compound, space group, system, theory, remark, result, experiment
AlPSnS, P3m1, -, PET-OMat-S+D3(BJ) (machine-learned potential), -, single-crystal elastic constant C44 15.43 GPa; ν_H 0.214, -
EuPtSn2Si, "I4mm, No. 107", -, HSE06, -, K_0 81 GPa, -
Zr2CN, "Pmma, No. 51", -, HSEsol, -, calculated energy gap 0.00 eV, -
K2GaYO4, P2/m, -, PBEsol, doubtful: two programs disagree under PBEsol, lowest Γ-point phonon frequency excluding acoustic modes (imaginary reported as negative) 54.04 cm^-1, -
delafossite AgAlO2, "R-3m, No. 166", biaxially strained by +2.4% in the (10-10) plane, r2SCAN, -, static dielectric constant 10.4, -
V3B4, "Immm, No. 71", -, WC, doubtful: it includes the strain energy of another functional's geometry, enthalpy of formation -0.89 eV/atom, formation enthalpy -486.6 kJ/mol (298 K)
NaAlSnPbO6, "R3, No. 146", -, SCAN, doubtful, harmonic mean of the directional hole effective masses 3.113 m0, -
LaCu2Al, "P63/mmc, No. 194", -, LDA (VWN), -, mean density of states in a window of roughly ±0.2 eV centred on E_F 0.858 states/eV per atom, -
Y3LuCo4C4, "I-42m, No. 121", -, r2SCAN, -, ρ_calc 6.726 g/cm³; ⟨d_NN⟩ 2.034 Å; lattice parameter along the a axis 5.118 Å; lattice parameter c 13.67 Å; average nearest-neighbor distance around Y (CN = 4) 2.502 Å; average nearest-neighbor distance around Lu (CN = 4) 2.452 Å, -
Ba2ZnO2ClBr, I4mm, -, PBEsol, -, effective mass of electrons 0.35 m0, -
BaPdO3, P63mc, +1.2% uniaxial strain along [11-20], PBEsol, -, calculated energy gap 1.61 eV, -
Sc2WC2, "C2/c, No. 15", -, PBEsol, -, bulk resistivity at room temperature 31.8 μΩ-cm, -